Calculated properties

crystal; symmetry; case; method; remark; result
PdNi3; R-3m; (10-10) surface, 4.4 Å film; HSE; -; calculated Eg 0.00 eV
(11-20) B2PSb surface; R3m; 8.6 Å thin film; DFT-LDA; -; EA 4.92 eV
Ag5Sn2; P-1; -; r²SCAN; -; DOS within ~0.4 eV of EF 0.295 states/eV per atom
NbS2; P-6m2; sheet, 3 layers thick; r²SCAN+D3(BJ); -; "average distance from each atom to its closest neighbor 2.472 Å; separation of the outermost nuclei along the surface normal 15.15 Å; average spacing between neighboring layers 6.021 Å"
RuCoCu2Al6; P3m1; (11-20) surface, 4.1 Å film; WC; -; calculated Eg 0.00 eV
(110) Au2Al surface; Fm-3m; 4.2 Å thin film; r²SCAN+SOC; doubtful; work function Φ 4.78 eV
(100) Cs2CaI4 surface; I4/mmm; 6.0 Å thin film; GGA-PBEsol; -; VBM depth below vacuum 5.76 eV
MnPt2Al; P4/mmm; (110) surface, 8.0 Å film; DFT-LDA; not the ground state; work function Φ 4.78 eV
ScNiAl; P-62m; -; MACE-MPA-0 (machine-learned potential); without LO-TO splitting; highest-frequency Γ mode without LO–TO splitting 310 cm^-1
NbCr2Se2S4; Cm; -; r²SCAN+rVV10; -; "volumetric mass density 4.558 g/cm³; average distance from each atom to its closest neighbor 2.392 Å; a-axis lattice constant 12.97 Å; b lattice parameter 3.429 Å; cell length c 8.270 Å; lattice parameter β (conventional cell) 106.9 °"
MoMnGaC; P63mc; N substituting for C, 1-in-8 replacement; r²SCAN+rVV10; doubtful: it includes the strain energy of another functional's geometry; substitution energy -0.49 eV
La3Pt4Ge4; Immm; neutral Ge self-interstitial, vs. pure elements, 33 atoms/cell; GGA-PBEsol; -; defect formation enthalpy ΔHf 1.42 eV